DFT results

crystal & symmetry & theory & E_form [eV/atom] \\
\hline
tetragonal Ru3CuSi2 & #123 & PET-MAD-S 1.6 (machine-learned potential) & -0.37 \\
full-Heusler LuPd2Sn & - & r2SCAN & -0.90 \\
hexagonal Y3RhAl3Ge2 & #189 & PET-OMat-S (machine-learned potential) & -0.89 \\
orthorhombic LaLuO3 & #31 & r2SCAN & -3.62 \\
monoclinic Cs2AlVTe4 & #5 & r2SCAN+rVV10 & -0.91 \\
cubic SrScIr4 & #216 & r2SCAN & -0.51 \\
tetragonal ordered Hf0.5Zr0.5RuP & #115 & r2SCAN & -0.68 \\
rhombohedral ordered Mg0.2Cd0.4Zn0.4O & #160 & HSE06 & -1.51 \\